ωB97M-V/SMD//B3LYP-D4 predicts that the first intermediate on the reaction profile for W-O bond breaking in water with HF as the etchant (WO3 represented by the WO2(OH)-OWO2OH cluster) (3 further explicit waters, etchant at 1 mol/L, a path on which the metal first binds the new group; at this point: with the bond whole and a new group other than water on the metal) has a W(central)–O(leaving) Wiberg index of 0.81, an IAO atomic charge at the W centre of 2.09 e, an IAO partial charge of the leaving oxygen atom of -0.83 e and a bond order (Wiberg) of the new W–F linkage of 0.58. ωB97M-V/SMD//B3LYP-D4 gives TS2 for W–O cleavage in WO2(OH)-OWO2OH (WO3 cluster model) by F⁻ in water (6 further explicit waters, etchant at 1 mol/L, a path on which the metal first binds the new group; at this point: W-O breaks) a W(central)–O(leaving) Wiberg index of 0.04, an IAO atomic charge at the W centre of 2.13 e and an IAO partial charge of the leaving oxygen atom of -0.74 e.